crystal	case	theory	remark	electron affinity χ [eV]
GeSnS₂Se₂	free-standing 2D crystal, +1.2% equibiaxial in-plane strain	PBEsol	-	5.6
SiP	sheet, +1% biaxial strain in its plane	r2SCAN	-	4.0
BiTeCl	sheet, -0.8% uniaxial strain along a shortest lattice vector	PBE+D3	doubtful	4.1
ZnO	sheet, +3% biaxial strain in its plane	PBEsol	-	3.9
ZrS2	sheet, -1.5% biaxial strain in its plane	PBEsol	-	5.4
GeSe	sheet, -1% biaxial strain in its plane	PBE	-	3.4
PbI₂	free-standing 2D crystal, -1% equibiaxial in-plane strain	PBE	-	3.9
MoSeTe	sheet	PBEsol	doubtful	3.4
SnMgO₂	free-standing 2D crystal	HSE06@PBE	-	2.7
WMoS2Se2	sheet	HSE06	doubtful	3.6
WTe2	sheet	HSE06@PBE	-	3.1
Bi3SbTe6	sheet, +2% biaxial strain in its plane	HSE06@PBE	-	4.4
Sb2Se3	sheet, on the lattice of Sb2S3	PBEsol	-	4.1
HfPtSSe₃	free-standing 2D crystal, +2% equibiaxial in-plane strain	PBE	doubtful	4.8
B₂PN	free-standing 2D crystal, -3% equibiaxial in-plane strain	HSE03	-	2.7
CdCl2	sheet	PBEsol	-	3.9
BiSbSe₃	free-standing 2D crystal, uniaxially strained by +1% along a shortest lattice vector	r2SCAN+D3(BJ)	doubtful	5.1
CdSeMoO₆	free-standing 2D crystal	r2SCAN	-	5.1
GaTe	free-standing 2D crystal, constrained to the GaSe lattice	LAK	-	3.5
Zn₂PI	free-standing 2D crystal	PBE+D3(BJ)	doubtful	2.8
TiPt2S2Se4	sheet, +1% uniaxial strain along a shortest lattice vector	r2SCAN	doubtful	5.0
HfSe₂	free-standing 2D crystal	PBEsol	-	5.0
InGaS₂	free-standing 2D crystal, +0.5% equibiaxial in-plane strain	RPBE	doubtful	4.7
BP	sheet	r2SCAN	-	4.2